Simulation summary

formula, case, functional, remark, result
reaction MoCpN* → Mo(Cp)* + N* on Mo(110), -, RPBE//rev-vdW-DF2, -, activation barrier from the adsorbed reactant 0.93 eV
reaction Ru(EtCp)(dmpd)* → Ru(cyclo[C(CHCH3)CHCHCHCH])(dmpd)* + H* on Ru(0001) precovered with 1.3 dmpd per nm², "1.59 nm² cell, dmpd: 2,4-dimethylpentadienyl", r2SCAN+rVV10//rev-vdW-DF2, the same calculation in rev-vdW-DF2 missed its lab check on clean surfaces' barriers, activation barrier from the adsorbed reactant 0.50 eV
the reaction Rh(C2H4)2(acac)* → Rh(CH3C(O)CHC(CH2)O)(C2H4)2* + H* on Rh(211), acac: acetylacetonate, RPBE//rev-vdW-DF2, -, activation barrier from the adsorbed reactant 0.48 eV; energy of the transition state relative to the gas-phase reactant 0.44 eV
the reaction SiCl2I* → SiCl2* + I* on Si-terminated C49-TiSi2(021) (axes a < c < b), -, optB88-vdW//rev-vdW-DF2, the same calculation in rev-vdW-DF2 missed its lab check; the surface itself rearranges; a bond is so stretched that an adsorbate may be little more than its pieces, activation barrier from the adsorbed reactant 0.38 eV